1. cubic calcium scandium oxide (CaSc2O4) (Fd-3m): r²SCAN static dielectric constant 16.3